1. reaction MoH2(Cp)* → MoH(Cp)* + H* on Si-terminated Mo3Si(110): harmonic transition-state theory on optB88-vdW//rev-vdW-DF2 (remark: the same calculation in rev-vdW-DF2 missed its lab check on barriers) decadic logarithm of the forward rate coefficient in s⁻¹ at 200 °C 11.9, decadic logarithm of the forward rate coefficient in s⁻¹ at 300 °C 12.1, decadic logarithm of the forward rate coefficient in s⁻¹ at 400 °C 12.2, base-10 logarithm of the per-site reverse rate constant in s⁻¹ at 300 °C and unit coverages 12.2
2. quartz (silica) in P3₂21, no. 154, aluminum–hydrogen complex (Al_Si–Hᵢ), charge +1, spin 1/2, about C1 symmetry, nucleus: O with 2 Si at 1.60 to 1.63 Å, 2.54 Å from the atom with the most spin: PBEsol on HSE06 geometries (remark: HSE06, which gave the structure, may spread the hole too far) ¹⁷O hyperfine coupling (A_xx + A_yy + A_zz)/3 -6.66 MHz, b(¹⁷O) in A∥ = a + 2b -15.0 MHz, C_Q(¹⁷O) -4.33 MHz, N↑ − N↓ in the atom's Voronoi cell 0.092 electrons
3. an adlayer of atomic Si on Ru(10-15), 1.35 nm² cell: rev-vdW-DF2 eΦ at an adsorbate coverage of 0.7 per nm² 4.91 eV, mean Bader charge per adsorbate at 0.7 per nm² 0.29 e, eΦ at an adsorbate coverage of 3.0 per nm² 5.05 eV, mean Bader charge per adsorbate at 3.0 per nm² 0.27 e, eΦ at an adsorbate coverage of 5.9 per nm² 4.97 eV, mean Bader charge per adsorbate at 5.9 per nm² 0.30 e
4. germanium (Ge) in Fd3̄m, no. 227, substitutional P on the Ge site at the (111) intrinsic stacking fault, charge +1: HSE06 on r²SCAN geometries (VASP) (remark: not checked against measurements) E_seg at the site nearest the fault plane, negative for binding -0.021 eV